YSc2In2N5 (space group R3m, No. 160), R3m order with 25% unlike pairs by PBEsol => mass per unit volume 6.433 g cm⁻³, mean distance to the closest neighbouring atom 2.289 Å
2H-gallium antimonide by PBEsol => mass per unit volume 5.573 g cm⁻³, mean distance to the closest neighbouring atom 2.643 Å, unit-cell parameter a 4.309 Å, unit-cell parameter c 7.097 Å, d_min(Ga–any atom) 2.643 Å [experiment: GaSb (zincblende, F-43m): density = 5.614 g/cm³]
Mg2CdHg2Te5 (space group I-4m2, No. 119) by LDA => mass per unit volume 6.027 g cm⁻³, mean distance to the closest neighbouring atom 2.774 Å, unit-cell parameter a 4.562 Å, unit-cell parameter c 31.78 Å, mean bond length between the Te site and its 4 nearest neighbours 2.780 Å
Ba2SrZr3O9 (space group P4/mmm, No. 123) by PBE => mass per unit volume 5.791 g cm⁻³, mean distance to the closest neighbouring atom 2.271 Å, unit-cell parameter a 4.209 Å, unit-cell parameter c 12.63 Å, mean bond length between the Zr site and its 6 nearest neighbours 2.104 Å
magnesium hafnate (space group R3c, No. 161) by PBE => mass per unit volume 7.195 g cm⁻³, mean distance to the closest neighbouring atom 2.044 Å, unit-cell parameter a 5.294 Å, unit-cell parameter c 14.30 Å, mean bond length between the Hf site and its 6 nearest neighbours 2.103 Å
lanthanum ferrite (space group P3m1, No. 156) by PBE => mass per unit volume 5.621 g cm⁻³, mean distance to the closest neighbouring atom 2.094 Å, unit-cell parameter a 3.694 Å, mean bond length between the Fe site and its 4 nearest neighbours 2.062 Å [experiment: LaFeO3 (orthorhombic, Pnma): density = 6.63 g/cm³]
Ta2Mo2O11 (space group R-3m, No. 166), at 8 GPa by PBE+D3(BJ) => mass per unit volume 6.133 g cm⁻³, mean distance to the closest neighbouring atom 1.799 Å, smallest first-neighbour distance of oxygen 1.700 Å, longest O–neighbour distance in the first coordination sphere 1.897 Å, ΔV/V -16.11 %
rock-salt sodium hydride by PBE => mass per unit volume 1.415 g cm⁻³, mean distance to the closest neighbouring atom 2.415 Å, unit-cell parameter a 4.830 Å, mean bond length between the H site and its 6 nearest neighbours 2.415 Å [experiment: density = 1.396 g/cm³ (rock-salt), a = 4.89 Å (rock salt)]
NaCuClI (space group P4/mmm, No. 123) by PBEsol => mass per unit volume 4.476 g cm⁻³, mean distance to the closest neighbouring atom 2.727 Å, unit-cell parameter a 3.856 Å, unit-cell parameter c 6.210 Å, mean bond length between the Cu site and its 6 nearest neighbours 2.853 Å
LiAuB2C2 (space group P-3m1, No. 164) by PBE => mass per unit volume 5.524 g cm⁻³, mean distance to the closest neighbouring atom 1.888 Å, unit-cell parameter a 2.719 Å, unit-cell parameter c 11.71 Å, mean bond length between the Au site and its 18 nearest neighbours 3.843 Å
Ca2SbNbTe6 (space group P-3m1, No. 164) by PBEsol => mass per unit volume 5.231 g cm⁻³, mean distance to the closest neighbouring atom 2.912 Å, unit-cell parameter a 7.288 Å, unit-cell parameter c 7.318 Å, mean bond length between the Ca site and its 12 nearest neighbours 3.759 Å
ZrSi2 (space group Fm-3m) by r2SCAN => mass per unit volume 3.936 g cm⁻³, mean distance to the closest neighbouring atom 2.723 Å, unit-cell parameter a 6.289 Å, d_min(Zr–any atom) 2.723 Å [experiment: ZrSi2 (orthorhombic, Cmcm): density = 4880 kg/m³]
ZrHfO4 (space group Pmc2_1, No. 26) by PBEsol => mass per unit volume 4.443 g cm⁻³, mean distance to the closest neighbouring atom 1.987 Å, unit-cell parameter a 3.994 Å, length of lattice vector b 9.657 Å, unit-cell parameter c 6.466 Å, mean bond length between the Hf site and its 5 nearest neighbours 2.025 Å
Cu2HgSiTe4 (space group Aem2, No. 39) by r2SCAN => mass per unit volume 6.399 g cm⁻³, mean distance to the closest neighbouring atom 2.595 Å, unit-cell parameter a 8.636 Å, length of lattice vector b 8.564 Å, unit-cell parameter c 12.16 Å [experiment: Cu2HgSiTe4 (tetragonal, I-42m): density = 6.5416 g/cm³ (calculated from X-ray cell)]
LiPSe2 (space group C2/m, No. 12) by PBE => mass per unit volume 3.708 g cm⁻³, mean distance to the closest neighbouring atom 2.408 Å, unit-cell parameter a 7.920 Å, length of lattice vector b 7.887 Å, unit-cell parameter c 5.653 Å, conventional unit cell angle β 96.45 degrees
indium(I) iodide (space group Pm-3m, No. 221) by PBE => mass per unit volume 5.292 g cm⁻³, mean distance to the closest neighbouring atom 3.666 Å, unit-cell parameter a 4.233 Å, mean bond length between the In site and its 8 nearest neighbours 3.666 Å [experiment: InI (Cmcm): density = 5.32 g/cm³]
FeVAs2 (space group Pmn21) by PBEsol => mass per unit volume 7.508 g cm⁻³, mean distance to the closest neighbouring atom 2.385 Å, unit-cell parameter a 3.299 Å, length of lattice vector b 5.606 Å, unit-cell parameter c 6.137 Å, mean bond length between the Fe site and its 10 nearest neighbours 2.630 Å
Pb2ZrHfO6 (space group R3m, No. 160) by PBE => mass per unit volume 8.697 g cm⁻³, mean distance to the closest neighbouring atom 2.127 Å, unit-cell parameter a 5.914 Å, unit-cell parameter c 14.75 Å, d_min(Pb–any atom) 2.449 Å
ZrTa3C4 (space group Pmm2, No. 25) by PBE => mass per unit volume 11.72 g cm⁻³, mean distance to the closest neighbouring atom 2.272 Å, unit-cell parameter a 3.102 Å, length of lattice vector b 5.780 Å, unit-cell parameter c 5.390 Å, mean bond length between the C site and its 10 nearest neighbours 2.564 Å
BaTiPt4 (space group F-43m, No. 216) by PBEsol => mass per unit volume 14.43 g cm⁻³, mean distance to the closest neighbouring atom 2.846 Å, unit-cell parameter a 7.632 Å, mean bond length between the Ti site and its 16 nearest neighbours 3.198 Å
WGe2SiO8 (space group C2, No. 5) by PBEsol => mass per unit volume 4.023 g cm⁻³, mean distance to the closest neighbouring atom 1.707 Å, unit-cell parameter a 7.994 Å, length of lattice vector b 6.205 Å, unit-cell parameter c 8.082 Å, conventional unit cell angle β 92.22 degrees
NbTiV2Si4 (space group Pmmm) by PBEsol => mass per unit volume 5.386 g cm⁻³, mean distance to the closest neighbouring atom 2.493 Å, unit-cell parameter a 3.411 Å, length of lattice vector b 4.304 Å, unit-cell parameter c 7.453 Å, mean bond length between the Nb site and its 12 nearest neighbours 2.750 Å
CdHg3Cl8 (space group P-42m) by PBE+D3(BJ) => mass per unit volume 4.954 g cm⁻³, mean distance to the closest neighbouring atom 2.525 Å, unit-cell parameter a 5.978 Å, unit-cell parameter c 9.359 Å, mean bond length between the Cl site and its 2 nearest neighbours 2.531 Å
Ba2LaAg3O6 (space group P4/mmm) by PBEsol => mass per unit volume 6.688 g cm⁻³, mean distance to the closest neighbouring atom 2.229 Å, unit-cell parameter a 4.093 Å, unit-cell parameter c 12.35 Å, mean bond length between the La site and its 8 nearest neighbours 2.549 Å